DFT results

formula & symmetry & method & remark & result \\
\hline
ordered Cd$_{0.8}$Zn$_{0.2}$F$_{2}$ & R$\bar{3}$m & r²SCAN & - & calculated smallest valence-to-conduction band separation at the same k-point 4.11 eV \\
C9H8MnO8 & P-1 & r2SCAN+rVV10 & - & mean atoms-in-molecules (AIM) charge on Mn 1.62 e; mean atoms-in-molecules (AIM) charge on H 0.44 e; mean atoms-in-molecules (AIM) charge on C 0.56 e; mean atoms-in-molecules (AIM) charge on O -1.28 e \\
Cu$_{5}$Sn$_{2}$Te$_{7}$ & C2 & r2SCAN+rVV10 & - & C11 86.1 GPa; C12 47.0 GPa; C13 38.4 GPa; C22 74.6 GPa; C23 49.4 GPa; C33 82.5 GPa \\
NaSnICl$_{2}$ & P2$_{1}$/m & r²SCAN & - & non-SOC r2SCAN band gap 3.06 eV \\
Sb$_{16}$S$_{3}$ & R$\bar{3}$m & r2SCAN+rVV10 & - & unscreened intraband plasma energy 1.67 eV; lowest unscreened intraband plasma energy over electric-field directions 1.13 eV; lowest volume plasmon energy E$_{p}$ 16.49 eV; solar energy absorption of an opaque layer 37 %; T$_{lum}$ (film thickness 10 nm) 10 %; width of the hyperbolic region 0.00 eV \\
BaGe2F6 & C2/c & r²SCAN & - & ΔE(VB1–VB2) 0.11 eV \\
Ba2MnTaO6 & I4/mmm & r2SCAN+U & - & band-gap shift per unit pressure -26.0 meV/GPa; calculated change in band gap per unit volumetric strain 3.62 eV; calculated direct-gap volume deformation potential a$_{V}$ 2.93 eV; volume dependence of the magnetic moment, ∂ln m/∂ln V 0.20; bulk modulus (K) 139 GPa \\
Zr$_{7}$Zn & P4/mmm & r²SCAN & - & electric field gradient V$_{zz}$ at Zn 1.86 ×10²¹ V/m²; EFG asymmetry parameter η at the Zn site 0.00; Zn quadrupolar coupling constant C$_{Q}$ (absolute value) 5.48 MHz; maximum zinc nuclear quadrupole resonance (NQR) frequency 1.64 MHz \\
Y$_{2}$Pd$_{4}$GaSn$_{3}$ & P$\bar{4}$m2 & r²SCAN & metallic, and in good metals electrons carry most of the heat & ratio of bulk to shear moduli (K/G) 4.77; longitudinal wave velocity 4.13 km/s; shear-wave speed c$_{s}$ 1.67 km/s; average elastic wave velocity v$_{m}$ 1.89 km/s; Debye temperature θ$_{D}$ 205 K; minimum phonon thermal conductivity 0.55 W/m-K \\
Pd5AuIn4 & P4/mmm & r²SCAN & - & plasma frequency ω$_{p}$ 6.66 eV; square root of the mean-square Fermi velocity 9.47 ×10⁵ m/s; interconnect figure of merit ρλ 10.8 ×10⁻¹⁶ Ω m²; minimum unscreened plasma frequency 5.61 eV; largest principal plasma frequency 7.12 eV; product of bulk resistivity and mean free path (ρ$_{0λ}$) along the optimal axis 9.58 ×10⁻¹⁶ Ω m² \\
CoRuIr$_{2}$O$_{8}$ & Cmmm & r2SCAN+U & - & mean atoms-in-molecules (AIM) charge on Co 1.51 e; mean atoms-in-molecules (AIM) charge on Ru 1.99 e; mean atoms-in-molecules (AIM) charge on Ir 2.02 e; mean atoms-in-molecules (AIM) charge on O -0.94 e \\
Ca$_{3}$Ni$_{2}$Ge$_{8}$ & Cmmm & r²SCAN & - & average atomic basin volume of calcium from Bader analysis 14.3 Å^3; average atomic basin volume of nickel from Bader analysis 15.7 Å^3; average atomic basin volume of germanium from Bader analysis 22.2 Å^3 \\
Eu$_{2}$CmTaO$_{6}$ & P2$_{1}$/c & r²SCAN & - & nearest-neighbour Ta–O distance 2.00 angstrom; Cm–O nearest-neighbor distance 2.32 angstrom; nearest-neighbour Eu–O distance 2.45 angstrom \\
YNiRhGa$_{2}$ & I$\bar{4}$m2 & r²SCAN & - & interband contribution to ε$_{2}$ at 3 eV 7.7; interband contribution to ε$_{2}$ at 5 eV 7.8 \\
Cs$_{4}$Al$_{2}$S$_{5}$ & P$\bar{1}$ & r2SCAN+rVV10 & - & hole mass 14° off [1$\bar{1}$0] 4.3 m₀; hole effective mass m$_{h}$* at 6° from [001] 7.3 m₀; hole mass 17° off [110] 38 m₀ \\
TiMnPt2Ga2 & P-3m1 & r²SCAN & - & net spin moment 0.45 Bohr magnetons per atom \\
Na3Sr2US6 & #12 & HSE & - & calculated E$_{gap}$ 2.87 eV \\
Y$_{3}$Zr & P$\bar{6}$m2 & r²SCAN & - & formation energy per atom 0.08 eV atom⁻¹ \\
Mg$_{2}$RuH$_{4}$ & Cmcm & r2SCAN shifted to the HSE06 gap & - & RI (long-wavelength limit) 2.43; ion-clamped dielectric constant 5.90; real refractive index (589 nm) 2.61; zero-frequency electronic birefringence Δn(0) 0.225; birefringence Δn at 589 nm 0.331; absorption threshold for vertical transitions at α = 1 μm⁻¹ 2.97 eV \\
Cs$_{2}$SbCl$_{6}$ & I4$_{1}$/amd & r2SCAN+rVV10 & - & mean atomic volume 30.5 Å³/atom \\
GaCr$_{2}$V$_{2}$Se$_{8}$ & Imm2 & r²SCAN & - & mean atoms-in-molecules (AIM) charge on Ga 1.08 e; mean atoms-in-molecules (AIM) charge on Cr 1.24 e; mean atoms-in-molecules (AIM) charge on V 1.39 e; mean atoms-in-molecules (AIM) charge on Se -0.79 e \\
EuGa$_{3}$(BO$_{3}$)$_{4}$ & C2 & r²SCAN & - & electron effective mass m* 22.00 m₀ \\
MgBe$_{2}$P$_{2}$ & P$\bar{3}$m1 & r²SCAN & - & electric field gradient V$_{zz}$ at Mg -0.133 ×10²¹ V/m²; EFG asymmetry parameter η at the Mg site 0.00; Mg quadrupolar coupling constant C$_{Q}$ (absolute value) 0.638 MHz; maximum magnesium nuclear quadrupole resonance (NQR) frequency 0.191 MHz; electric field gradient V$_{zz}$ at Be 0.078 ×10²¹ V/m²; EFG asymmetry parameter η at the Be site 0.00 \\
SrLa$_{3}$Fe$_{4}$O$_{12}$ & Pm & HSE & - & calculated E$_{gap}$ 0.00 eV \\
Cs2CuPdO4 & Amm2 & r²SCAN & - & net spin moment 0.00 Bohr magnetons per atom \\
Ca$_{3}$Pt$_{7}$Ga$_{2}$ & R$\bar{3}$m & r²SCAN & - & volume-specific absorption cross-section σ$_{abs}$/V of a small sphere in H₂O (400–700 nm) 18 μm²/μm³; volume-specific absorption cross-section σ$_{abs}$/V of a small sphere in H₂O (700–1350 nm) 4.3 μm²/μm³ \\
ZnTeO$_{3}$ & Pbca & r2SCAN + spin-orbit coupling & - & valence-band spin splitting 0.00 meV; valence-band spin-splitting coefficient α 0.00 eV Å; spin splitting of the conduction band 0.00 meV; CB spin-splitting coefficient α 0.00 eV Å \\
Sr2MnRh3Ge4 & P-4m2 & r²SCAN & - & μ$_{0M}$ 0.19 T; degree of spin polarisation at the Fermi energy 10 % \\
La6N3S4Cl & Pnma & HSE & - & calculated smallest valence-to-conduction band separation at the same k-point 2.13 eV; calculated band gap with SOC 2.05 eV \\
NpP2ClO8 & C2/m & r²SCAN & - & electron effective mass m* 18.00 m₀ \\
Cs2Li2USe4 & #12 & HSE & - & calculated E$_{gap}$ 2.71 eV \\
Pb$_{2}$As$_{3}$O$_{6}$Br & P2$_{1}$/m & r²SCAN & - & E above hull 0.0 meV/atom; E$_{coh}$ 4.04 eV atom⁻¹; density 5.87 g/cm3; ΔE$_{f}$ with SOC -1.271 eV atom⁻¹ \\